Calculated properties

At the DD-PBE0 level, a substitutional chlorine impurity (Cl_O) in low-density (5.24 g cm⁻³) amorphous InGaZnO4 (where the host O had bonds of 1.82 Å to Ga, 1.90 Å to Zn and 2.11 Å to In) (remark: a learned potential made the glass; not checked against measurements; one site in one model; the ion has left its site, so it's more like an interstitial near a neutral vacancy) shows an E_CBM - E(1+/1-) of 0.32 eV.